crystal, case, theory, remark, ionization potential (IP) at the face with the lower vacuum level [eV], theoretical band gap (counting any surface states) [eV]
freestanding (101)-oriented tetragonal Hf0.5Zr0.5O2 (P42/nmc) thin film with a thickness of 5 cation layers, "indexed with a = 3.6 Å, b = 3.6 Å, c = 5.2 Å, Hf and Zr on alternating planes, each surface with 4 NH in place of O per 45 Å²", one-shot HSE06 on r2SCAN+rVV10 orbitals and geometries, not checked against measurements; sensitive to the arrangement of H; the k-mesh can miss a band edge, 5.95, 5.16